Calculated properties

Task: estimate the LDA result for V2Al in I4/mmm, No. 139 (on the lattice of Nb2Al).
Answer: density of states within about 0.2 eV of the Fermi level 1.291 states/eV per atom and mean Fermi velocity 2.089 10⁵ m/s